r2SCAN gives the (001) surface of Ta2WGe6 (space group C222) (6.7 Å film) a work function of 4.30 eV.

r2SCAN predicts that a (112̄0) slab of hexagonal ordered Mg₂PtIn₀.₅Al₀.₅ (space group P6̄m2) (film thickness 6.7 Å) has a work function of 4.09 eV.

OFR2 predicts that the (110) surface of AuAgIn (space group I4mm) (11.2 Å film) (remark: doubtful) has a work function of 4.28 eV.

HSE12s gives a (101) slab of tetragonal ZnCr₄V₅ (space group P4/mmm) (film thickness 11.4 Å) a work function of 3.71 eV.

r2SCAN gives a (110) slab of orthorhombic Sn₄Rh (space group Ccce) (film thickness 5.5 Å) a work function of 4.47 eV.

PBEsol predicts that a (110) slab of cubic InRhZrMg (space group F4̄3m) (film thickness 4.6 Å) has a work function of 3.84 eV.

PBEsol gives the (100) surface of SrIn2Bi (space group Pmmn) (7.3 Å film) a work function of 2.77 eV.

HSE06 gives a (110) slab of tetragonal Mo₂WTa (space group P4/mmm) (film thickness 6.7 Å) a work function of 4.78 eV.

r2SCAN gives Bi_Te (site 1 of 4) in a sheet of ordered Sn₀.₅Ge₀.₅Sb₂Te₄ (on 1 of 16 sublattice sites) a work function of 4.91 eV.

r2SCAN predicts that a (100) slab of orthorhombic WRuO₅ (space group Pmma) (film thickness 3.8 Å) has a work function of 4.72 eV.

r2SCAN+SOC predicts that a (110) slab of tetragonal Ir₂ZrCa (space group P4/mmm) (film thickness 9.1 Å) has a work function of 3.75 eV.

LDA gives the (110) surface of Ta2WMn (space group Fm-3m) (8.8 Å film) a work function of 4.55 eV.

HSE06 predicts that Cl_S (3-fold site) in a sheet of ZrS₃ (zirconium trisulfide) (8.33% Cl doping) (remark: doubtful: the k-mesh, or the interpolation on it, may be too coarse) has a work function of 5.87 eV.

mBEEF gives a (100) slab of monoclinic Ag₃PtMg₂O₆ (space group C2/m) (film thickness 7.6 Å) a work function of 5.75 eV.

HSE06 predicts that a (110) slab of cubic AlZnPtRu (space group F4̄3m) (film thickness 4.2 Å) has a work function of 4.70 eV.

r2SCAN predicts that a (100) slab of tetragonal Hf₃Si₂ (space group P4/mbm) (film thickness 10.5 Å) has a work function of 3.82 eV.

r2SCAN gives a (112̄0) slab of trigonal Hf₂S (dihafnium sulfide) (space group P3̄m1) (film thickness 8.5 Å) a work function of 3.30 eV.

HSE06 gives a (101) slab of tetragonal Ni₈Pt (space group I4/mmm) (film thickness 12.8 Å) (remark: doubtful: the cells may be in different spin or electronic states, so their differences needn't come from the stated change) a work function of 4.33 eV.

LDA gives the (11-20) surface of YNi4ZnSn2 (space group R-3m) (10.5 Å film) a work function of 4.33 eV.

mBEEF gives a (100) slab of orthorhombic PdY₃ (space group Pnma) (film thickness 10.4 Å) a work function of 2.73 eV.

r2SCAN+SOC predicts that the (110) surface of V2MoPd (space group P4/mmm) (10.8 Å film) has a work function of 4.55 eV.

r2SCAN+rVV10 gives the (110) surface of NiAu4Cu5 (space group P4/mmm) (6.2 Å film) a work function of 5.02 eV.

AM05 predicts that the (110) surface of MnPd2In (space group Fm-3m) (6.7 Å film) has a work function of 4.22 eV.

TM gives a (0001) film of Ga₂Ag₃ (around 11 Å in thickness) a work function of 4.04 eV.

PBEsol predicts that a (110) slab of cubic InPd₂Gd (space group Fm3̄m) (film thickness 9.5 Å) has a work function of 3.38 eV.

HSE06 gives a (110) film of Nb₂Hf₃C₃N₂ (≈9-Å-thick layer with the outermost C substituted by Si, indices in the ordered crystal's lattice basis) a work function of 4.46 eV.

r2SCAN gives a (101̄0) slab of hexagonal Ni₃MnMg₂ (space group P6₃/mmc) (film thickness 4.2 Å) a work function of 3.79 eV.

PBEsol gives a (101) film of Sn₂PdMg₂ (≈9-Å-thick layer with the outermost Mg substituted by Zn, indices in the ordered crystal's lattice basis) a work function of 4.14 eV.

HSE06 gives a (101̄0) slab of rhombohedral AlZn₂Pt₄La (space group R3̄m) (film thickness 6.2 Å) a work function of 3.98 eV.

HSE06 predicts that a (101) slab of tetragonal Bi₄PdRh (space group P4/mmm) (film thickness 7.7 Å) has a work function of 4.24 eV.

PBEsol gives a (11-20) film of NiCoIn₂Sb₂ (slab thickness ca. 9 Å, Miller indices {110} referred to the underlying cubic lattice) a work function of 4.51 eV.

r2SCAN+rVV10 predicts that Zn_In in a sheet of ordered In₀.₅Ga₀.₅Te (on 1 of 9 sublattice sites) (remark: doubtful) has a work function of 5.45 eV.